Computed values

## TiN(111) terminated by a full O overlayer where the next N plane would sit, with one H per three O, (cyclopentadienyl)tris(dimethylamido)hafnium adsorbed, 0.93 nm² periodic slab model
transition-state theory on r2SCAN+rVV10 results
remark: not checked against measurements; crowded by its periodic images
activation energy for molecular desorption from the Arrhenius equation at 250 °C: 1.44 eV
log10 of the prefactor of molecular desorption in s⁻¹ at 250 °C: 21.3
log10 of the molecular desorption rate constant in s⁻¹ at 150 °C: 4.1
log10 of the molecular desorption rate constant in s⁻¹ at 250 °C: 7.4
log10 of the molecular desorption rate constant in s⁻¹ at 350 °C: 9.7
log10 of the molecular desorption rate constant in s⁻¹ at 450 °C: 11.3

## OH-terminated amorphous Al$_{2}$O$_{3}$ (7.2 OH nm⁻²), MoCl5 adsorbed on a full inhibitor layer of methanethiol (bound by MeSH + OH* → CH3S* + H2O; 4.5 per nm²), 1.11 nm² periodic slab model
transition-state theory on HSE06-D3(BJ)//r2SCAN+rVV10 results
remark: not checked against measurements; one patch of a glass that a learned potential made; the slab has a lower form; with estimated vibrations
activation energy for molecular desorption from the Arrhenius equation at 400 °C: 1.57 eV
log10 of the molecular desorption rate constant in s⁻¹ at 250 °C: 4.3
log10 of the molecular desorption rate constant in s⁻¹ at 400 °C: 7.6
log10 of the molecular desorption rate constant in s⁻¹ at 550 °C: 9.8

## OH-terminated amorphous SiO$_{2}$ (4.1 OH nm⁻²), (1-ethyl-1,4-cyclohexadiene)(ethylbenzene)ruthenium adsorbed on a full inhibitor layer of bis(dimethylamino)dimethylsilane (bound by SiMe2(NMe2)2 + H* → SiC4H12N* + C2H7N; 2.1 per nm²), less one molecule per cell,, 1.45 nm² periodic slab model
transition-state theory on rev-vdW-DF2//r2SCAN+rVV10 results
remark: not checked against measurements; one patch of a glass that a learned potential made; the reference layer relaxed to a lower form; the slab has a lower form; with estimated vibrations
activation energy for molecular desorption from the Arrhenius equation at 250 °C: 0.85 eV
log10 of the molecular desorption rate constant in s⁻¹ at 150 °C: 8.9
log10 of the molecular desorption rate constant in s⁻¹ at 250 °C: 10.9
log10 of the molecular desorption rate constant in s⁻¹ at 350 °C: 12.2

## bare Mo(110), bis(diethylamino)silane adsorbed on a full inhibitor layer of aniline (bound by aniline → C6H6N* + ½ H2; 2.6 per nm²), 1.54 nm² cell
transition-state theory on r2SCAN+rVV10 results
remark: not checked against measurements; with estimated vibrations
activation energy for molecular desorption from the Arrhenius equation at 250 °C: 0.67 eV
log10 of the prefactor of molecular desorption in s⁻¹ at 250 °C: 18.9
log10 of the molecular desorption rate constant in s⁻¹ at 150 °C: 10.9
log10 of the molecular desorption rate constant in s⁻¹ at 250 °C: 12.5